| Crystal | Space group | System | Functional | Remark | Result |
|---|---|---|---|---|---|
| NiSi₂ (nickel disilicide) | Fm3̄m, cubic | free-standing [100] nanowire (d = 1.21 nm), 48 atoms per unit cell, composition Ni₁₆Si₃₂ | PBEsol on rescaled r2SCAN geometries | this method missed its lab check on elements' work functions | electron work function 4.78 eV |
| bare (111) face of platinum | - | reaction HfCl4 → HfCl3* + Cl* at a full inhibitor layer of acetylacetone (enol) (bound by Hacac → C5H7O2* + ½ H2; 2.4 per nm²), less one molecule per cell,, cell footprint 1.67 nm² | r2SCAN+rVV10 | not checked against measurements; from a constrained structure, not a true saddle | saddle-point energy relative to the isolated reactants -1.79 eV; activation barrier from the adsorbed state 0.37 eV; TS energy on the inhibited surface relative to that on the uninhibited surface, each at its best site -0.10 eV |
| c-boron monophosphide | - | B-site Ge, charge state +1, free-carrier scattering neglected, defect concentration 1 × 10²⁰ cm⁻³, T = 300 K, RTA | r2SCAN + T-matrix and Boltzmann transport | this method missed its lab check on dopants that give free carriers | ν at 50% cumulative κL 3.5 THz; phonon mean free path (MFP) at which cumulative κ reaches 50% of the total 360 nm |
| wet-chemical oxidation of the Si-H bond in SiH₃-H with an aqueous H₂O₂ solution | - | microsolvated by 3 additional waters, 1 mol/L etchant, concerted oxidation | DLPNO-CCSD(T)/CBS//B3LYP-D4 plus ωB97M-V/SMD solvation | this method missed its lab check | Gibbs energy of activation at 25 °C taken as the largest increase from the reactants or any preceding minimum 144.5 kJ/mol; log10 of the per-bond transition state theory rate in s⁻¹ at 25 °C in 1 M etchant -12.5 |
| Si(111), with one F on each top Si atom | - | etch step (*Si)3Si• + CH3Cl(g) → (*Si)3SiCl + CH3(g) (the dangling bond taking Cl from CH3Cl), 1.15 nm² cell | transition-state theory on HSE06-D3(BJ)//r2SCAN+rVV10 with a CCSD(T) cluster correction | this method missed its lab check on barriers; semilocal DFT tends to lower or remove radicals' barriers | log10 of the rate of passing over the activation barrier in s⁻¹ per available site, gas reactant at 1 Torr, 25 °C -0.7; log10 of the rate of passing over the activation barrier in s⁻¹ per available site, gas reactant at 1 Torr, 250 °C 1.0; log10 of the rate of passing over the activation barrier in s⁻¹ per available site, gas reactant at 1 Torr, 600 °C 2.1; log10 k (k in s⁻¹) at 25 °C, starting from the adsorbed state 4.8; log10 k (k in s⁻¹) at 250 °C, starting from the adsorbed state 8.1; log10 k (k in s⁻¹) at 600 °C, starting from the adsorbed state 10.0 |
| SiH₃SiH₂SiH₂* → SiH₃SiH₂* + SiH₂* step on Si-terminated RhSi(011), MnP prototype, with b < a < c | - | - | harmonic transition-state theory on rev-vdW-DF2 | this method missed its lab check on barriers; an adsorbate has partly split; the saddle has no imaginary mode on a rigid slab | log10 of the reverse rate coefficient in s⁻¹ per surface site at 300 °C, for unit coverages of the reacting species 2.8 |
| cyclo[CH2CH2CH2CH2CHCH] adsorbed on Ru(0001) | - | - | r2SCAN+rVV10//rev-vdW-DF2 | the same calculation in rev-vdW-DF2 missed its lab check | adsorption energy (negative values indicate binding) -1.80 eV; E_form using CH₄ gas and H₂ gas as references 4.11 eV |
| Mo(110) (clean surface) | - | ordered monolayer of the carboxylic acid C13H26O2 (R-COOH → RCOO* + ½ H2, R = dodecyl), surface density 4.09 molecules per nm², 2 in each cell | rev-vdW-DF2 | not checked against measurements; a carboxylate has bent over, and binds through its carbon too | energy of reaction per attached molecule starting from the unfunctionalised substrate and the gas (negative if downhill) -3.25 eV; reaction energy per unit area relative to the uncoated surface and gas-phase molecules (negative = favorable) -13.3 eV/nm² |
| BuPO3H2 adsorbed on amorphous SiO2 with 4.1 F per nm² | - | molecular adsorption, coverage 0.69 nm⁻² | r2SCAN+rVV10 | not checked against measurements; one small patch, and a learned potential made the glass; the surface is metastable, as it has a lower form | E_ads (negative for stable adsorption) -1.40 eV |
| reaction MoCl2* + H* → MoCl* + HCl* on Mo/Si-terminated tetragonal MoSi2(110) | - | - | r2SCAN+rVV10//rev-vdW-DF2 | the same calculation in rev-vdW-DF2 missed its lab check | activation energy relative to the separately adsorbed reactants 2.08 eV |
| V_O defect in the interface region of a-HfO₂ on a-In₂O₃ | - | 5.4 Å into the amorphous HfO2 from interface 1, total charge 0, reaction: the O vacancy + H2 → 2 H on its cations | HISS | one path at one site in one model; may include a change elsewhere in the stack; not checked against measurements | final-state energy relative to the isolated neutral site and gas-phase H₂ -1.49 eV |
| 4H-carborundum | - | Si-site Cu, at the h site of Si, total magnetic moment 2 μ_B for q = +1 and 3 μ_B for q = 0 | DD-r2SCAN | the spin is unsure; such barriers missed their lab check, and real ones can be far lower | classical barrier to hole trapping by the defect in charge state 0, from configuration-coordinate curves 0.00 eV; Marcus-theory energy barrier to hole capture, initial charge 0 0.00 eV |
| first transition state encountered when HF and H₃O⁺ jointly cleave the W-O bond of WO₂(OH)-OWO₂OH (a cluster representing WO₃) in aqueous solution | - | 3 further explicit waters, etchant at 1 mol/L, its parts already together, a path on which the metal first binds the new group; at this point: W-F forms and H transfer | ωB97M-V/SMD//B3LYP-D4 | - | W-O Wiberg bond order (bond to the leaving group) 0.69; IAO charge on the central W atom 2.11 e; IAO partial charge of the leaving oxygen atom -0.81 e; Wiberg index of the developing W···F bond 0.03 |
| gas-phase abstraction reaction of H atoms with Al(CH₃)₂Cl to give Al(CH₃)₂ and HCl | - | - | transition-state theory with Eckart tunneling on CCSD(T)//ωB97X-D3(BJ) | this method's rates of abstraction were about tenfold off measurements | log10 k at 100 °C (high-pressure limit, k in cm³ molecule⁻¹ s⁻¹) -21.6; log10 k at 200 °C (high-pressure limit, k in cm³ molecule⁻¹ s⁻¹) -19.3; log10 k at 300 °C (high-pressure limit, k in cm³ molecule⁻¹ s⁻¹) -17.8; log10 k at 400 °C (high-pressure limit, k in cm³ molecule⁻¹ s⁻¹) -16.7 |
| Mo-O bond breaking by HCl(aq) in MoO₃ modeled as a MoO₂(OH)-OMoO₂OH cluster | - | 3 additional explicit water molecules, 1 M preassociated etchant, direct pathway without an adduct, not the lowest pathway found | ωB97M-V/SMD//B3LYP-D4 | this method missed its lab check; the metal has fewer neighbors than in many solids, so may react far more easily than its film; the metal may hold too few waters; ωB97M-V's barriers on metals are below measured ones; forms with a further bridge, which can be much lower, were left out | Gibbs energy of activation at 25 °C taken as the largest increase from the reactants or any preceding minimum 104.1 kJ/mol |
| an O vacancy near the interface of amorphous Al2O3 on amorphous InGaZnO4 | - | 2.4 Å into the amorphous InGaZnO4 from interface 1, total charge 0, reaction: the O vacancy + H2 → 2 H on its cations | HSE | one path at one site in one model; not checked against measurements | saddle-point energy relative to the neutral site and H₂ at infinite separation 1.15 eV; final-state energy relative to the isolated neutral site and gas-phase H₂ -0.35 eV |